| crystal | case | functional | remark | adsorption energy before reaction (negative if bound) [eV] | E$_{rxn}$ (separated products vs. separated reactants) [eV] | energy of the separated products relative to the separated reactants, at the best site found [eV] | ΔE$_{rxn}$ from the separated reactants to the adsorbed products, prior to desorption [eV] | desorption energy E$_{des}$ (gaseous product) [eV] |
|---|---|---|---|---|---|---|---|---|
| Ge(100)-(2×1), with one SH and one H on each dimer, and every SH on the same side of the row | reaction S-H* + HfCl4 → S-HfCl3* + HCl (first ligand exchange), 1.28 nm² cell | RPBE//r2SCAN+rVV10 | not checked against measurements | 0.36 | 0.72 | 1.17 | 0.94 | -0.22 |